* InGaZnO$_{4}$ in a low-density amorphous state at 4.75 g/cm³, O atom (bonded to 2 In and 2 Zn; 3.27 Å from the defect) at interstitial H (charge -1; as H on metal; nearest metals In at 1.9 Å, In at 1.9 Å, Ga at 3.2 Å, Ga at 3.2 Å and Zn at 3.3 Å): LAK on r2SCAN geometries (remark: such values missed their lab check; a learned potential made the glass; usually not the lowest form at this charge; includes a lasting rearrangement of the glass) quadrupole coupling C_Q of ¹⁷O 3.67 MHz